First-principles data

## methylated amorphous SiO2 as a model for SiOCH, with 2.8 Si–CH3 nm⁻² and 1.4 OH nm⁻², reaction O-H* + Si(nBu)(OH)3 → O-Si(nBu)(OH)2* + H2O (Si(nBu)(OH)3 = butyltrihydroxysilane), 1.45 nm² surface unit cell, gas-phase pressure of 10 Pa
transition-state theory on r2SCAN+rVV10 results
remark: this method missed its lab check on sticking probabilities; one patch of a glass that a learned potential made; the slab may have a lower form
log10 of the frequency factor for reaction of the adsorbed molecule in s⁻¹ at 250 °C: 11.7
log10 of the forward rate constant from the adsorbed state (s⁻¹) at 250 °C: -1.2

## amorphous HfO2 with 6.7 OH per nm², tetrakis(dimethylamido)hafnium adsorbed on a full inhibitor layer of pinacolborane (bound by HBpin + H* → BC6H12O2* + H2; 3.3 per nm²), 1.19 nm² cell, gas at 10 Pa
transition-state theory on r2SCAN+rVV10 results
remark: not checked against measurements; one patch of a glass that a learned potential made; with estimated vibrations
base-10 logarithm of the equilibrium fractional coverage of the intact adsorbate at 250 °C, without reactions: -9.6

## bare TiN(100) slab, reaction LaCp3 → La(C5H5)2* + C5H5* (LaCp3 = tris(cyclopentadienyl)lanthanum) at a full inhibitor layer of butanethiol (bound by BuSH → C4H9S* + ½ H2; 5.6 per nm²), less one molecule per cell,, 1.78 nm² surface unit cell, gas-phase pressure of 10 Pa
transition-state theory on rev-vdW-DF2//r2SCAN+rVV10 results
remark: not checked against measurements; from a constrained structure, not a true saddle; the final products' energy is unknown; the reference layer relaxed to a lower form; with estimated vibrations
log10 of the net rate per site in s⁻¹ at 150 °C, ignoring competing reactions: -62.5
log10 of the net rate per site in s⁻¹ at 250 °C, ignoring competing reactions: -50.8
log10 of the net rate per site in s⁻¹ at 350 °C, ignoring competing reactions: -42.8

## Rh(111) (clean surface), reaction Hf(NMe2)4 → C8H23HfN4* + H* (by C-H scission; Hf(NMe2)4 = tetrakis(dimethylamido)hafnium) at a full inhibitor layer of (dimethylamino)trimethylsilane (bound by SiMe3(NMe2) → SiC5H14N* + ½ H2; 2.0 per nm²), 0.99 nm² supercell
rev-vdW-DF2//r2SCAN+rVV10 results
remark: not checked against measurements; its electronic state is in doubt; r2SCAN+rVV10's magnetism here may be an artefact
TS energy relative to separated reactants: 0.05 eV
surface reaction barrier starting from the adsorbed state: 0.91 eV
ΔETS, inhibited minus uninhibited surface, each at its best site: 2.90 eV
energy of the adsorbed products relative to the separated reactants: -0.37 eV

## bare NiAl(110) slab, reaction Ru(EtCp)2 → C14H17Ru* + H* (by C-H scission; Ru(EtCp)2 = bis(ethylcyclopentadienyl)ruthenium) at a full inhibitor layer of butanethiol (bound by BuSH → C4H9S* + ½ H2; 6.5 per nm²), less one molecule per cell,, 0.92 nm² supercell
optB88-vdW//r2SCAN+rVV10 results
remark: not checked against measurements; a higher saddle may lie on the way; a lower path may exist; the reference layer relaxed to a lower form
TS energy relative to separated reactants: 3.03 eV
surface reaction barrier starting from the adsorbed state: 4.06 eV
ΔETS, inhibited minus uninhibited surface, each at its best site: 3.07 eV

## Cu(111) (clean surface), reaction CCTBA → Co2(CO)5(C6H10)* + CO* (CCTBA = dicobalt hexacarbonyl tert-butylacetylene) at a full inhibitor layer of aniline (bound by aniline → C6H6N* + ½ H2; 5.4 per nm²), less one molecule per cell,, 1.48 nm² supercell
r2SCAN+rVV10 results
remark: a surface atom is drawn up, over an unknown barrier; an unconfirmed saddle
net Bader charge of the reacting Cu atom at the TS: 0.55 e
net Bader charge of the reacting Co atom at the TS: 0.64 e
net Bader charge of the reacting C atom at the TS: 0.91 e

## hydroxylated monoclinic ZrO2(-111), with 4.5 bridging OH per nm², carrying the product of O-H* + MoO2(acac)2 → O-MoO2(acac)* + Hacac, reaction MoO2(acac)* + H2 → MoHO(OH)(acac)*, 1.33 nm² supercell
rev-vdW-DF2//r2SCAN+rVV10 results
remark: not checked against measurements
surface reaction barrier starting from the adsorbed state: 1.45 eV
TS energy relative to separated reactants: 1.30 eV
energy of the adsorbed products relative to the separated reactants: 0.49 eV

## (0001) facet of hexagonal La2O3 bearing 10.0 hydroxyl (OH) groups per square nanometer, reaction [C4H9S]* + Hf(NMe2)4 → NMe2* + [C4H9S]Hf(NMe2)3 (Hf(NMe2)4 = tetrakis(dimethylamido)hafnium) at a full inhibitor layer of butanethiol (bound by BuSH + OH* → C4H9S* + H2O; 5.8 per nm²), less one molecule per cell,, 1.20 nm² supercell
optB88-vdW//r2SCAN+rVV10 results
remark: not checked against measurements; from a constrained structure, not a true saddle; other bonds change too; the slab has a lower form; the surface has many forms, and lower ones may exist
TS energy relative to separated reactants: 3.41 eV
surface reaction barrier starting from the adsorbed state: 4.42 eV

## hydrogen-terminated silicon (110) surface with one H atom on each topmost Si, reaction Si-H* + GeCl4 → Si-GeCl3* + HCl, 1.25 nm² surface unit cell, gas-phase pressure of 10 Pa
transition-state theory on r2SCAN+rVV10 results
remark: this method missed its lab check on sticking probabilities; with estimated vibrations
log10 of the net rate per site in s⁻¹ at 150 °C, ignoring competing reactions: -24.9
log10 of the net rate per site in s⁻¹ at 250 °C, ignoring competing reactions: -20.1
log10 of the net rate per site in s⁻¹ at 350 °C, ignoring competing reactions: -16.8
log10 of the net rate per site in s⁻¹ at 450 °C, ignoring competing reactions: -14.4

## β-Si3N4(0001) with 6.0 Si-H and 6.0 NH per nm², reaction Si-H* + Ru(dmbd)(CO)3 → Si-Ru(CO)3(dmbd·H)* (Ru(dmbd)(CO)3 = tricarbonyl(2,3-dimethylbutadiene)ruthenium), 1.50 nm² cell, gas at 10 Pa
transition-state theory on optB88-vdW//r2SCAN+rVV10 results
remark: r2SCAN+rVV10 missed its lab check on sticking probabilities; the product can fall back, so it assumes a further step that takes 1 s; with estimated vibrations
log10 of the net rate per site in s⁻¹ at 150 °C, ignoring competing reactions: -20.2
log10 of the net rate per site in s⁻¹ at 250 °C, ignoring competing reactions: -19.0
log10 of the net rate per site in s⁻¹ at 350 °C, ignoring competing reactions: -18.2
log10 of the net rate per site in s⁻¹ at 450 °C, ignoring competing reactions: -17.6

## Ta(110) (clean surface), tetrakis(dimethylamido)hafnium adsorbed, 1.23 nm² supercell
r2SCAN+rVV10 results
adsorption-induced dipole moment per cell, positive if its positive end points away from the surface: 1.21 e Å
adsorbate-induced work function shift: -1.81 eV
ZPE correction to E_ads: 0.03 eV
ΔS_ads^harm at 250 °C, 1 bar: -280 J/(mol K)

## amorphous MoO3 with 4.1 OH per nm² (a model of molybdenum's native oxide), reaction Hf(NMe2)4 → Hf(NMe2)3* + NMe2* (Hf(NMe2)4 = tetrakis(dimethylamido)hafnium) at a full inhibitor layer of bis(dimethylamino)dimethylsilane (bound by SiMe2(NMe2)2 + H* → SiC4H12N* + C2H7N; 2.0 per nm²), less one molecule per cell,, 1.46 nm² cell, gas at 10 Pa
transition-state theory on r2SCAN+rVV10 results
remark: not checked against measurements; from a constrained structure, not a true saddle; in the adsorbed product the ligand only bridges to the surface; no saddle was found; one patch of a glass that a learned potential made; the product can fall back, so it assumes a further step that takes 1 s; with estimated vibrations
log10 of the net rate per site in s⁻¹ at 150 °C, ignoring competing reactions: -2.8
log10 of the net rate per site in s⁻¹ at 250 °C, ignoring competing reactions: -2.2
log10 of the net rate per site in s⁻¹ at 350 °C, ignoring competing reactions: -2.3

## bare Ru(0001), reaction [C6H15O3Si]* + HfCp2Me2 → Me* + [C6H15O3Si]Hf(C5H5)2Me* (HfCp2Me2 = bis(cyclopentadienyl)dimethylhafnium) at a full inhibitor layer of trimethoxy(propyl)silane (bound by Si(nPr)(OMe)3 → SiC6H15O3* + ½ H2; 1.9 per nm²), 1.57 nm² cell
r2SCAN+rVV10 results
remark: not checked against measurements
energy of the adsorbed products relative to the separated reactants: -0.27 eV

## Ru(chd)(CO)2*-decorated amorphous Al2O3 (7.2 OH per nm²), made by Ru(chd)(CO)3 → Ru(chd)(CO)2* + CO, reaction Ru(chd)(CO)2* + H2 → Ru(chd)(CO)(H2)* + CO, 1.11 nm² surface unit cell, gas-phase pressure of 10 Pa
transition-state theory on ωB97M-V//r2SCAN+rVV10 results
remark: not checked against measurements; one patch of a glass that a learned potential made; the ligand could probably leave far faster unaided; the slab has a lower form
log10 of the net rate per site in s⁻¹ at 150 °C, ignoring competing reactions: -13.4
log10 of the net rate per site in s⁻¹ at 250 °C, ignoring competing reactions: -9.8
log10 of the net rate per site in s⁻¹ at 350 °C, ignoring competing reactions: -7.4
log10 of the net rate per site in s⁻¹ at 450 °C, ignoring competing reactions: -5.6

## W(110) (clean surface), H2O adsorbed on a full inhibitor layer of N,N-dimethylaniline (bound by PhNMe2 → C8H10N* + ½ H2; 2.0 per nm²), 1.48 nm² supercell
r2SCAN+rVV10 results
remark: this method missed its lab check on layers' densities and losses
molecular adsorption energy (negative if bound): -0.26 eV

## Mo(110) (clean surface), reaction [C4H9S]* + Ta(NtBu)(NMe2)3 → NMe2* + [C4H9S]Ta(NtBu)(NMe2)2 (Ta(NtBu)(NMe2)3 = (tert-butylimido)tris(dimethylamido)tantalum) at a full inhibitor layer of butanethiol (bound by BuSH → C4H9S* + ½ H2; 5.9 per nm²), 1.54 nm² supercell
rev-vdW-DF2//r2SCAN+rVV10 results
remark: not checked against measurements; a surface atom is drawn up, over an unknown barrier; an inhibitor lifts off the surface, over an unknown barrier; from a constrained structure, not a true saddle
TS energy relative to separated reactants: 8.41 eV
surface reaction barrier starting from the adsorbed state: 8.96 eV